First-principles data

compound; case; theory; remark; log10(R_Ru(0001)/R_HfO₂) for uptake at 150 °C; log10(R_Ru(0001)/R_HfO₂) for uptake at 250 °C; log10(R_Ru(0001)/R_HfO₂) for uptake at 350 °C
clean Ru(0001) compared with amorphous HfO₂ with an OH density of 6.7 nm⁻²; initial uptake of bis(cyclopentadienyl)dimethylhafnium with no inhibitor, p_precursor = 10 Pa; transition-state theory on rev-vdW-DF2//r2SCAN+rVV10 (no better than guessing on published processes); "this method missed its lab check on sticking probabilities; first steps on ideal surfaces, not a film's selectivity; one patch of a glass that a learned potential made; this approach missed its lab check on selectivity; uptake on Ru(0001) may be too high"; 3.8; 4.3; 4.7